First-principles data

PET-MAD-S 1.6 (machine-learned potential) predicts that Pb₅Sn₃Ir₄ (space group P4̄3m, #215) has a vt (polycrystal) of 1.517 km s⁻¹ and an elastic-constant Debye temperature TD of 177.6 K. PET-OMAD-S (machine-learned potential) predicts that MgCd2C3N6 (space group C2/m) has a vt (polycrystal) of 2.446 km s⁻¹ and an elastic-constant Debye temperature TD of 356.5 K. PET-OMat-S (machine-learned potential) predicts that Zn₂HgCd₃TeSe₅ (space group Cm, #8) has a vt (polycrystal) of 1.755 km s⁻¹ and an elastic-constant Debye temperature TD of 190.9 K. PET-MAD-S 1.6 (machine-learned potential) predicts that Hf3ZrRu4Sb4 (space group P-43m) has a vt (polycrystal) of 1.895 km s⁻¹ and an elastic-constant Debye temperature TD of 230.8 K.